Calculated properties

We ran rev-vdW-DF2 on HfF2* + H* → HfF* + HF* on the Si-terminated HfSi(210) surface (b < c < a) and found that its Hf-F distance in the transition state (breaking bond) is 3.51 Å, its F-H distance in the transition state (forming bond) is 1.18 Å, its magnitude of the transition state's imaginary frequency (rigid slab) is 891 cm-1, its net Bader charge on the adsorbate in the transition state is 0.07 e and its zero-point correction to the forward barrier is -0.07 eV.